the reaction CH3OH* → CH2OH* + H* on Mo(110) precovered with 10.7 O per nm², 1.12 nm² cell by harmonic transition-state theory on optB88-vdW//rev-vdW-DF2 (remark: the same calculation in rev-vdW-DF2 missed its lab check on clean surfaces' barriers; the layer has a lower arrangement that the search missed) -> log10 k_fwd (s⁻¹) at 200 °C 0.0, log10 k_fwd (s⁻¹) at 300 °C 2.1, log10 k_fwd (s⁻¹) at 400 °C 3.6
reaction Ru(acac)3* → Ru(CH3C(O)CC(CH3)O)(acac)2* + H* on Al-terminated RuAl(100) precovered with 4.3 C2H5 per nm², 1.61 nm² cell, acac: acetylacetonate by harmonic transition-state theory on RPBE//rev-vdW-DF2 (remark: may be too fast, as any rise to the separated fragments isn't counted; the reactant is unbound in this method, so this means little) -> log10 k_fwd (s⁻¹) at 200 °C -5.9, log10 k_fwd (s⁻¹) at 300 °C -2.5, log10 k_fwd (s⁻¹) at 400 °C -0.1
the reaction HCOOH* → HCOO* + H* on Ru(0001) precovered with 5.9 CO per nm², 1.02 nm² cell by harmonic transition-state theory on optB88-vdW//rev-vdW-DF2 (remark: the same calculation in rev-vdW-DF2 missed its lab check on clean surfaces' barriers) -> log10 k_fwd (s⁻¹) at 200 °C 11.5, log10 k_fwd (s⁻¹) at 300 °C 11.8, log10 k_fwd (s⁻¹) at 400 °C 12.1, log10 of the backward rate constant in site⁻¹ s⁻¹ at 300 °C and unit coverages 2.9
surface step SiH3N(CH3)2* → N(CH3)2* + SiH3* on Si-terminated tetragonal MoSi2(112) with a preadsorbed Cl coverage of 8.1 nm⁻², 1.24 nm² cell by harmonic transition-state theory on RPBE//rev-vdW-DF2 (remark: the surface itself rearranges; the layer has a lower arrangement that the search missed; the layer rearranges into a higher form than its reference, and a lower one may exist; may include a further rebuilding of the surface; may be too fast, as any rise to the separated fragments isn't counted; the reactant is unbound in this method, so this means little) -> log10 k_fwd (s⁻¹) at 200 °C -36.3, log10 k_fwd (s⁻¹) at 300 °C -28.1, log10 k_fwd (s⁻¹) at 400 °C -22.4
the reaction NH3* + I* → NH2* + HI* on Al-terminated D023-ZrAl3(110) by harmonic transition-state theory on RPBE//rev-vdW-DF2 -> common logarithm of the rate constant of the forward reaction in s⁻¹ per site, at 200 °C and unit coverages -7.6, common logarithm of the rate constant of the forward reaction in s⁻¹ per site, at 300 °C and unit coverages -4.2, common logarithm of the rate constant of the forward reaction in s⁻¹ per site, at 400 °C and unit coverages -1.8, log10 of the backward rate constant in site⁻¹ s⁻¹ at 300 °C and unit coverages 4.7
CH3CH2OH* dissociation to CH3CHOH* + H* on F/Rh(111) with 9.9 F atoms/nm², 1.01 nm² cell by harmonic transition-state theory on rev-vdW-DF2 (remark: this method missed its lab check on clean surfaces' barriers) -> log10 k_fwd (s⁻¹) at 200 °C 4.0, log10 k_fwd (s⁻¹) at 300 °C 5.5, log10 k_fwd (s⁻¹) at 400 °C 6.5
reaction NiCp2* → Ni(Cp)* + (Cp)* on Ni/Si-terminated NiSi(111) precovered with 1.3 (Cp) per nm², 1.54 nm² cell by harmonic transition-state theory on RPBE//rev-vdW-DF2 (remark: the saddle is mainly another motion than the bond's breaking; may be too fast, as any rise to the separated fragments isn't counted) -> log10 k_fwd (s⁻¹) at 200 °C 1.7, log10 k_fwd (s⁻¹) at 300 °C 3.9, log10 k_fwd (s⁻¹) at 400 °C 5.4
N2O* → N2* + O* step on an Ir(111) slab with 2.5 Me-amd per nm² already adsorbed, 1.61 nm² cell, Me-amd: N,N'-dimethylacetamidinate by harmonic transition-state theory on RPBE//rev-vdW-DF2 -> log10 k_fwd (s⁻¹) at 200 °C 12.7, log10 k_fwd (s⁻¹) at 300 °C 12.8, log10 k_fwd (s⁻¹) at 400 °C 12.8, log10 of the backward rate constant in site⁻¹ s⁻¹ at 300 °C and unit coverages -4.5, log10 of the reactive uptake coefficient at 300 °C, excluding site blocking by the layer -3.5
the reaction NiI2* → NiI* + I* on Al-terminated Ni2Al3(10-11) by harmonic transition-state theory on rev-vdW-DF2 (remark: this method missed its lab check on barriers) -> log10 k_fwd (s⁻¹) at 200 °C 11.5, log10 k_fwd (s⁻¹) at 300 °C 11.6, log10 k_fwd (s⁻¹) at 400 °C 11.7, log10 of the backward rate constant in site⁻¹ s⁻¹ at 300 °C and unit coverages 10.9
the reaction CH2C(CH)CH2* → CH2C(C)CH2* + H* on Al-terminated NiAl(100) by harmonic transition-state theory on rev-vdW-DF2 (remark: this method missed its lab check on barriers; an H atom lies under the surface at this top, so a lower path may exist; a much lower path may exist) -> log10 k_fwd (s⁻¹) at 200 °C -4.8, log10 k_fwd (s⁻¹) at 300 °C -1.7, log10 k_fwd (s⁻¹) at 400 °C 0.5, log10 of the backward rate constant in site⁻¹ s⁻¹ at 300 °C and unit coverages 0.9
the reaction OH* → H* + O* on Al/Cu-terminated θ-CuAl2(101) by harmonic transition-state theory on rev-vdW-DF2 (remark: this method missed its lab check on barriers) -> log10 k_fwd (s⁻¹) at 200 °C 5.7, log10 k_fwd (s⁻¹) at 300 °C 6.9, log10 k_fwd (s⁻¹) at 400 °C 7.7, log10 of the backward rate constant in site⁻¹ s⁻¹ at 300 °C and unit coverages 0.3
reaction of adsorbed WF6 with adsorbed Si(CH3)3 to form adsorbed WF5 and SiF(CH3)3 on W(110) by harmonic transition-state theory on r2SCAN+rVV10//rev-vdW-DF2 (remark: the same calculation in rev-vdW-DF2 missed its lab check on barriers; an adsorbed state has a lower form, perhaps behind a barrier; the path may rise further; a lower path, on which other bonds change too, may exist; only an estimate, as no saddle converged; further bonds break past the saddle) -> common logarithm of the rate constant of the forward reaction in s⁻¹ per site, at 200 °C and unit coverages 5.7, common logarithm of the rate constant of the forward reaction in s⁻¹ per site, at 300 °C and unit coverages 7.0, common logarithm of the rate constant of the forward reaction in s⁻¹ per site, at 400 °C and unit coverages 7.9
surface step SiH3N(CH3)2* → N(CH3)2* + SiH3* on Si-terminated tetragonal WSi2(112) with a preadsorbed Br coverage of 6.4 nm⁻², 1.24 nm² cell by harmonic transition-state theory on rev-vdW-DF2 (remark: this method missed its lab check on clean surfaces' barriers; the surface itself rearranges; the layer has a lower arrangement that the search missed; may be too fast, as any rise to the separated fragments isn't counted) -> log10 k_fwd (s⁻¹) at 200 °C -9.1, log10 k_fwd (s⁻¹) at 300 °C -5.8, log10 k_fwd (s⁻¹) at 400 °C -3.5
the reaction CH2CN* → CHCN* + H* on Co/Si-terminated CoSi2(110) by harmonic transition-state theory on RPBE//rev-vdW-DF2 -> log10 k_fwd (s⁻¹) at 200 °C 6.0, log10 k_fwd (s⁻¹) at 300 °C 7.3, log10 k_fwd (s⁻¹) at 400 °C 8.2, log10 of the backward rate constant in site⁻¹ s⁻¹ at 300 °C and unit coverages 8.0
dissociation of adsorbed IrCl(CO)3 into adsorbed Ir(CO)3 and adsorbed Cl on the Si-terminated (011) surface of IrSi (b < a < c setting) precovered with 19.1 Ir per nm², 1.57 nm² cell by harmonic transition-state theory on optB88-vdW//rev-vdW-DF2 (remark: the same calculation in rev-vdW-DF2 missed its lab check on clean surfaces' barriers; an adsorbed state may be short-lived; it may split as it lands; may be too fast, as any rise to the separated fragments isn't counted) -> log10 k_fwd (s⁻¹) at 200 °C 10.0, log10 k_fwd (s⁻¹) at 300 °C 10.3, log10 k_fwd (s⁻¹) at 400 °C 10.5
reaction Hf(NH2)CpCl3* + H* → Hf(NH2)CpCl2* + HCl* on Hf/N-terminated HfN(100) by harmonic transition-state theory on rev-vdW-DF2 (remark: this method missed its lab check on barriers; a reactant or product has no intact minimum) -> common logarithm of the rate constant of the forward reaction in s⁻¹ per site, at 200 °C and unit coverages -23.0, common logarithm of the rate constant of the forward reaction in s⁻¹ per site, at 300 °C and unit coverages -16.7, common logarithm of the rate constant of the forward reaction in s⁻¹ per site, at 400 °C and unit coverages -12.2
SiHI2* dissociation to SiHI* and I* on C54-phase TiSi2(131) with mixed Si/Ti termination (indexed with a < b < c) by harmonic transition-state theory on r2SCAN+rVV10//rev-vdW-DF2 (remark: the same calculation in rev-vdW-DF2 missed its lab check on barriers) -> log10 k_fwd (s⁻¹) at 200 °C 12.0, log10 k_fwd (s⁻¹) at 300 °C 12.1, log10 k_fwd (s⁻¹) at 400 °C 12.2, log10 of the backward rate constant in site⁻¹ s⁻¹ at 300 °C and unit coverages 3.8
the reaction cyclo[CH2CH2CHCHCH2CHCHCH]* → cyclo[CH2CH2CHCHCHCHCHCH]* + H* on Al/Cu-terminated η2-CuAl(001) (axes b < c < a) by harmonic transition-state theory on optB88-vdW//rev-vdW-DF2 (remark: the same calculation in rev-vdW-DF2 missed its lab check on barriers) -> log10 k_fwd (s⁻¹) at 200 °C 4.5, log10 k_fwd (s⁻¹) at 300 °C 6.1, log10 k_fwd (s⁻¹) at 400 °C 7.3, log10 of the backward rate constant in site⁻¹ s⁻¹ at 300 °C and unit coverages 3.5
elementary step SiCl3* → SiCl2* + Cl* on the Si-terminated (210) surface of HfSi (cell with b < c < a) by harmonic transition-state theory on optB88-vdW//rev-vdW-DF2 (remark: the same calculation in rev-vdW-DF2 missed its lab check on barriers) -> log10 k_fwd (s⁻¹) at 200 °C 12.1, log10 k_fwd (s⁻¹) at 300 °C 12.2, log10 k_fwd (s⁻¹) at 400 °C 12.3, log10 of the backward rate constant in site⁻¹ s⁻¹ at 300 °C and unit coverages 8.7
reaction Pt(PF3)2* → Pt(PF3)* + PF3* on Si-terminated PtSi(011) (axes b < a < c) precovered with 10.1 Si per nm², 1.58 nm² cell by harmonic transition-state theory on optB88-vdW//rev-vdW-DF2 (remark: the same calculation in rev-vdW-DF2 missed its lab check on clean surfaces' barriers) -> log10 k_fwd (s⁻¹) at 200 °C 9.1, log10 k_fwd (s⁻¹) at 300 °C 9.9, log10 k_fwd (s⁻¹) at 400 °C 10.4, log10 of the backward rate constant in site⁻¹ s⁻¹ at 300 °C and unit coverages 9.8